Simulation summary

Compound & Case & Functional & Remark & Absolute IR intensity A per cell (E-field perpendicular to the surface) [km/mol] \\
\hline
bare Si(001) slab with the (2×1) reconstruction & band of the antisymmetric B-H stretch of BH2 bonded to two Ge (one mode per cell) at the reacting site after the step BH3(g) → BH2* + H* (at the two atoms of one dimer (bare Ge and bare Ge)), 2.4 nm² supercell & r2SCAN+rVV10 & not checked against measurements; this method's intensities are noisy on Si and Ge, and weak ones by twofold or more; the product may have lower forms & 0.1 \\
amorphous SiO$_{2}$ with 4.1 OH/nm² & band of the bend of OH bonded to Hf and Si (mixed with the Si-O stretch of O bonded to Hf and Si; the higher in wavenumber of 2 such; one mode per cell) at the reacting site before the step O-H* + (O)2HfCl2* → (O)3HfCl* + HCl (earlier: HfCl4 binds at O-H and loses Cl as HCl, then the grafted group loses Cl as HCl to another O-H), 1.5 nm² supercell & r2SCAN+rVV10 & not checked against measurements; one small patch, and a learned potential made the glass & 80 \\